DFT results

When BeZn3SeTe3 (R3m) is calculated with r²SCAN, the atomic volume is 25.8 Å³ per atom.

When Sr4PN3 (Cm) is calculated with HISS (remark: doubtful: it relaxed to a cell whose proportions differ from the given one's by over 8%), the atomic volume is 24.1 Å³ per atom.

When Mo2NiGa (F-43m) (at the lattice parameters of Fe2NiGa) is calculated with HSE, the electron spin polarization in an energy window around EF is 95.53 % and the largest local spin magnetic moment μ_spin is 0.836 Bohr magnetons.

When InSbSTe2 (C2/m) is calculated with r2SCAN+D4 (remark: doubtful), the hole eff. mass (directional harmonic avg.) is 0.657 mₑ.

When CdZnSeTe (Pmm2) is calculated with GLLB-SC, the calculated band gap Eg is 1.17 eV.

When Ir7Sn (Fm-3m) is calculated with PET-MAD-S 1.6 (machine-learned potential), the polycrystalline longitudinal elastic wave velocity vl is 4.882 km s⁻¹, the speed of sound (shear waves, polycrystal) is 2.771 km s⁻¹ and the elastic-constant Debye temperature TD is 374.1 K.

When MgPbZnSnTe4 (P2/m) is calculated with r²SCAN, the atomic volume is 29.2 Å³ per atom.

When L12 VCo3 is calculated with EV93, the calculated band gap Eg is 0.00 eV.

We ran rVV10 on Ba2SrSiCl2 (Immm) and found that its lowest zone-center optical phonon frequency (negative if imaginary) is 61.52 cm^-1.

We ran r²SCAN on AlB4N5 (Imm2) (+2% biaxial strain in the (001) plane, other dimensions held) and found that its mean NN distance is 1.612 Å, its d_min(B–first shell) is 1.559 Å and its first-shell B bond distance (max.) is 1.651 Å.

When ReFe2Ni (P4/mmm) (at p = 2.5 GPa) is calculated with LDA+SOC, the magnetic moment is 0.38 μB/atom.

When Ir3Pt (R-3m) is calculated with r²SCAN, the atomic volume is 14.5 Å³ per atom.

We ran GGA-PBEsol on AuAlSe2 (R-3m) and found that its formation energy per atom is -0.48 eV/atom.

When In5AlP6 (P-4m2) is calculated with GFN1-xTB (tight binding), the bulk modulus is 69 GPa.

When RbH2SeI (Pmma) is calculated with r²SCAN, the atomic volume is 33.8 Å³ per atom.

When CaSnTe2 (R-3m) is calculated with GGA-PBEsol, the hole eff. mass (directional harmonic avg.) is 0.221 mₑ, the VRH shear modulus G is 24.70 GPa, the Hill-averaged Young's modulus is 62.25 GPa, the C11 is 72.81 GPa and the C12 is 21.02 GPa.